First-principles data

r2SCAN predicts that GaAl₆Sb₇ (R3, #146) has a volume of 29.4 Å³/atom.

r2SCAN predicts that Pm₃Zn₂ (P4/mmm, #123) has a volume of 26.3 Å³/atom.

r2SCAN+U with independent particles and r2SCAN+U's gap gives SmCuO3 (Pnma) a spread of the onset of absorption between polarisations of 0.13 eV, an electronic permittivity by independent particles of 9.71 and an absorption coefficient at 589 nm of 26.50 per μm.

r2SCAN predicts that a RaAu(221) slab (Pm3̄m, #221) has a surface energy of 0.44 J/m2.

Eliashberg theory (on r2SCAN's linear response, with PBEsol's spin-orbit correction) gives CaPb₅ (P3̄m1, #164) (spin-orbit: if heavy) a superconducting temperature by isotropic Eliashberg theory of 5.8 K, a superconducting temperature by anisotropic Eliashberg theory in r2SCAN, with any correction for spin-orbit coupling of 5.8 K, an electron-phonon coupling λ of 1.58, a logarithmic mean energy of the phonons that couple in r2SCAN, with any correction for spin-orbit coupling of 4.3 meV, a Sommerfeld coefficient γ in r2SCAN, with any correction for spin-orbit coupling of 17.68 mJ/(mol K²) and a London penetration depth without defects in r2SCAN, with any correction for spin-orbit coupling of 94 nm.

r2SCAN gives MgAl₁₀O₁₆ (R3m, #160) a net moment of 0.00 μB/atom.

strained cells' stresses (r2SCAN) gives WFeGe (F4̄3m, #216) (temperature: 900, bands: hse06, carriers: holes, doping: 19) a longitudinal modulus, as AMSET was given it of 394 GPa.

HSE06 gives scheelite HfGeO₄ a calculated least direct gap of 6.40 eV and a calculated band gap with spin-orbit coupling of 6.24 eV.

r2SCAN+U predicts that TlCuO (P21/m) has a shear modulus of 8 GPa and a Young's modulus of 22 GPa.

r2SCAN gives Mn₁₆Ge₃SbTe₈ (Cm, #8) a largest atomic moment of 4.08 μB, a magnetisation of 0.00 T, a size of the spin polarisation at Fermi level of 0.00 % and a lead of parallel spins over the best other order of -288 meV per magnetic atom.

r2SCAN+U predicts that Ta₆V₃O₁₁ (P3̄m1, #164) has a volume of 11.5 Å³/atom.

r2SCAN gives AuBe₂ (P6₃/mmc, #194) a bulk modulus of 160 GPa.

MPB, on r2SCAN+rVV10 with the gap of HSE06 predicts that Li₂CdTe₂ (P3m1, #156) has a shortest wavelength at which a waveguide's dispersion is anomalous of 883 nm.

PBEsol predicts that NaPt3O6 (Cmmm) has an energy of formation of -0.80 eV/atom.

r2SCAN gives ZnGaON (Pmn2₁, #31) (no spin) an energy of formation of -1.14 eV/atom.

HSE06 predicts that (PH₄)Cl·3HF (R3, #146) has a calculated least direct gap of 6.91 eV.